Calculated properties

Ca2Rh3Ir (No. 166) / r²SCAN / log-log slope of magnetic moment versus volume 3.66 / bulk modulus 146 GPa
La2FeSi3 (No. 69) / r²SCAN / log-log slope of magnetic moment versus volume 0.51 / bulk modulus 87.4 GPa
Fe2CoAuN (No. 123) / r²SCAN / log-log slope of magnetic moment versus volume 0.57 / bulk modulus 194 GPa
ZrTi2CuN (P4/mmm) / r²SCAN / log-log slope of magnetic moment versus volume 2.43 / bulk modulus 167 GPa
MnCu4In (No. 216) / r²SCAN / log-log slope of magnetic moment versus volume 0.27 / bulk modulus 126 GPa
Pt2VGe (No. 51) / r²SCAN / log-log slope of magnetic moment versus volume 2.68 / bulk modulus 177 GPa
SrCoGe (No. 129) / r2SCAN+rVV10 / log-log slope of magnetic moment versus volume 0.70 / bulk modulus 25.3 GPa
V2Cr3Si3 (No. 72) / r²SCAN / log-log slope of magnetic moment versus volume 3.96 / bulk modulus 121 GPa